Sc4Ge2O (space group I4/mmm, no. 139), (100) surface, film thickness 8.3 Å / r2SCAN+rVV10 / E_surf: 1.45 J m-2